{"compound": "Ba2Rh2Zn", "space_group": "C2/c", "method": "mBEEF", "remark": "doubtful: it includes the strain energy of another functional's geometry", "heat of formation [eV/atom]": -0.30}
{"compound": "CaH2S2", "space_group": "P-3m1", "method": "r2SCAN+rVV10", "heat of formation [eV/atom]": -1.09}
{"compound": "Cu3Al5", "space_group": "C2/m", "method": "PET-OMat-S (machine-learned potential)", "heat of formation [eV/atom]": -0.12}
{"compound": "Y2RuZnC", "space_group": "P4/mmm", "method": "r2SCAN meta-GGA", "heat of formation [eV/atom]": -0.51}
{"compound": "PtPd2Ga", "space_group": "P4/mmm", "method": "DFT (PBEsol)", "heat of formation [eV/atom]": -0.46}
{"compound": "Hf2Ir2Co2InGa", "space_group": "I-4", "method": "r2SCAN meta-GGA", "remark": "doubtful: it includes the strain energy of another functional's geometry", "heat of formation [eV/atom]": -0.53}
{"compound": "Cd3SnPb2As3Sb3", "space_group": "Cm", "method": "SG4", "heat of formation [eV/atom]": 0.10}
{"compound": "UGeO4", "space_group": "I41/amd", "method": "MACE-MPA-0 (machine-learned potential)", "heat of formation [eV/atom]": -2.59}
{"compound": "CsPdO6Br", "space_group": "P312", "method": "DFT-LDA", "remark": "doubtful: it includes the strain energy of another functional's geometry", "heat of formation [eV/atom]": -0.58}
{"compound": "AuSnBi", "space_group": "Cm", "method": "DFT (PBEsol)", "heat of formation [eV/atom]": -0.08}
{"compound": "Li2ScGaSe2Te2", "space_group": "P1", "method": "r2SCAN meta-GGA", "remark": "doubtful: it includes the strain energy of another functional's geometry", "heat of formation [eV/atom]": -1.12}
{"compound": "In5AlAs4Sb2", "space_group": "P3m1", "method": "r2SCAN+SOC", "heat of formation [eV/atom]": -0.33}